Calculated properties

* Ru(TMM)(p-cymene)/N2O thermal ALD process for Ru on Ru(0001), doses: 10 Pa for 2 s then 100 Pa for 10 s, with 5 s purges, cymene: p-cymene, tmm: trimethylenemethane: a mean-field microkinetic model on rev-vdW-DF2 (worse than guessing on published processes) (remark: this model missed its lab check; the model has no sink for the precursor's carbon, so any that stays limits growth; self-limited growth, with solid C favoured) net per-cycle Ru growth at 300 °C 1.2 atoms/nm²